Computed values

| Formula | System | Method | Remark | Result |
|---|---|---|---|---|
| amorphous SiO₂ surface bearing 4.1 OH groups per nm² | reaction OH* + Hthd → thd* + H2O (Hthd = 2,2,6,6-tetramethyl-3,5-heptanedione (enol)), surface cell area 1.45 nm², p = 10 Pa | transition-state theory on rev-vdW-DF2//r2SCAN+rVV10 | this method missed its lab check on sticking probabilities; one patch of a glass that a learned potential made; the slab has a lower form | base-10 logarithm of the per-site net rate in s⁻¹ at 150 °C, assuming no competing reactions -4.0; base-10 logarithm of the per-site net rate in s⁻¹ at 250 °C, assuming no competing reactions -3.8; base-10 logarithm of the per-site net rate in s⁻¹ at 350 °C, assuming no competing reactions -3.5; base-10 logarithm of the per-site net rate in s⁻¹ at 450 °C, assuming no competing reactions -3.4 |
| bare Ru(0001) | reaction [C2F3O2]* + HfCl4 → Cl* + [C2F3O2]HfCl3* at a full inhibitor layer of CF3COOH (bound by CF3COOH → C2O2F3* + ½ H2; 6.3 per nm²), 1.57 nm² cell, gas at 10 Pa | transition-state theory on rev-vdW-DF2//r2SCAN+rVV10 | not checked against measurements; a higher saddle may lie on the way; from a constrained structure, not a true saddle; with estimated vibrations | base-10 logarithm of the per-site net rate in s⁻¹ at 150 °C, assuming no competing reactions -25.9; base-10 logarithm of the per-site net rate in s⁻¹ at 250 °C, assuming no competing reactions -21.1; base-10 logarithm of the per-site net rate in s⁻¹ at 350 °C, assuming no competing reactions -17.8 |
| amorphous Si₃N₄, surface groups: 4.3 NH₂/nm² + 4.3 NH/nm² | reaction N-[C3H7Cl2Si]* + HfCl4 → N-HfCl3* + [C3H7Cl2Si]Cl at a full inhibitor layer of trichloro(propyl)silane (bound by Si(nPr)Cl3 + H* → SiC3H7Cl2* + HCl; 2.6 per nm²), surface cell area 1.16 nm², p = 10 Pa | transition-state theory on rev-vdW-DF2//r2SCAN+rVV10 | not checked against measurements; a higher saddle may lie on the way; its edge-sharing tetrahedra may be unusually reactive; one patch of a glass that a learned potential made; the slab has a lower form; with estimated vibrations | base-10 logarithm of the per-site net rate in s⁻¹ at 150 °C, assuming no competing reactions -31.3; base-10 logarithm of the per-site net rate in s⁻¹ at 250 °C, assuming no competing reactions -25.7; base-10 logarithm of the per-site net rate in s⁻¹ at 350 °C, assuming no competing reactions -21.8 |
| amorphous HfO₂ surface bearing 6.7 OH groups per nm² | reaction O-H* + HfCl4 → O-HfCl3* + HCl, surface cell area 1.19 nm², p = 10 Pa | transition-state theory on rev-vdW-DF2//r2SCAN+rVV10 | this method missed its lab check on sticking probabilities; one patch of a glass that a learned potential made | base-10 logarithm of the per-site net rate in s⁻¹ at 150 °C, assuming no competing reactions 1.3; base-10 logarithm of the per-site net rate in s⁻¹ at 250 °C, assuming no competing reactions 3.3; base-10 logarithm of the per-site net rate in s⁻¹ at 350 °C, assuming no competing reactions 4.0; base-10 logarithm of the per-site net rate in s⁻¹ at 450 °C, assuming no competing reactions 4.0 |
| amorphous Al₂O₃ surface bearing 7.2 OH groups per nm² | reaction [C5H7O2]* + Mo(cht)(CO)3 → [C5H7O2]Mo(cht)(CO)2* + CO (Mo(cht)(CO)3 = tricarbonyl(cycloheptatriene)molybdenum) at a full inhibitor layer of acetylacetone (enol) (bound by Hacac + OH* → C5H7O2* + H2O; 3.6 per nm²), surface cell area 1.11 nm², p = 10 Pa | transition-state theory on optB88-vdW//r2SCAN+rVV10 | not checked against measurements; an unconfirmed saddle; one patch of a glass that a learned potential made; the separated products may be too high; the slab has a lower form; with estimated vibrations | base-10 logarithm of the per-site net rate in s⁻¹ at 150 °C, assuming no competing reactions -13.3; base-10 logarithm of the per-site net rate in s⁻¹ at 250 °C, assuming no competing reactions -10.7; base-10 logarithm of the per-site net rate in s⁻¹ at 350 °C, assuming no competing reactions -9.0 |